We ran r2SCAN on Sn migration by the vacancy mechanism in NbSi2 [P6222] (on Si's site, paired with a vacancy of Si) (remark: not checked against measurements; activation energies built on it missed their lab check) and found that its Em along [1-10] is 1.01 eV, its upper bound on the 3D migration barrier is 1.04 eV and its E_saddle,max (solute hops) − E_min (solute–vacancy pair) is 0.73 eV.
When NMe3 adsorbed on bare monoclinic ZrO2(-111) (coverage 0.75 × 10¹⁴ cm⁻², molecular state) is calculated with r²SCAN+rVV10, the slab deformation energy is 0.27 eV, the deformation energy of the adsorbate is 0.06 eV, the interaction energy of the strained adsorbate and surface in the distortion/interaction analysis is -1.79 eV and the nonlocal vdW term of the adsorption energy is -0.44 eV.
We ran rev-vdW-DF2 on the band of the Si-O stretch of OH bonded to Si (3 modes per cell) at the reacting site after the step O-H* + Hf(NMe2)4 → O-Hf(NMe2)3* + HNMe2 on β-Si3N4(0001) functionalized with OH at 6.0/nm² and NH at 6.0/nm² (lateral cell size 1.5 nm²) (remark: not checked against measurements; the product may have lower forms) and found that its infrared intensity per cell for polarization perpendicular to the surface is 42 km/mol.
When the reaction RuCp2* → Ru(Cp)* + (Cp)* on Al-terminated RuAl(100) precovered with 22.3 Ru per nm² (simulation cell of 1.61 nm² in the surface plane) is calculated with r²SCAN+rVV10//rev-vdW-DF2 (remark: the same calculation in rev-vdW-DF2 missed its lab check on clean surfaces' barriers; may include the slab's own magnetism; the program warned about an electronic state; the search may have missed a lower arrangement of the layer), the Ea,app (from the gas-phase reactant) is -5.73 eV.